Within r2SCAN with a full core hole, an O atom (neighbours Ga at 1.81 Å (which has 4 O), In at 2.13 Å (6 O), In at 2.20 Å (5 O), In at 2.63 Å (5 O); 2.5 Å from the defect) at an O vacancy (charge 0; the missing O was bonded to 2 In and 1 Ga; nearest metals Ga at 1.5 Å, In at 1.8 Å, In at 2.4 Å, Zn at 3.2 Å and Zn at 3.2 Å) in amorphous InGaZnO4 (cooled at 3 K/ps) (1 eV broadening, energy scale calibrated to ZnO's measured peak) (remark: not checked against measurements; a learned potential made the glass) is found to have a maximum cross-section σ$_{max}$ of the 1st of 3 O K-edge absorption peaks of 0.90 Mb, an O K-edge XAS peak cross-section (peak 2 of 3) of 0.81 Mb and an oxygen K-edge X-ray absorption cross section at peak 3 of 3 of 0.64 Mb.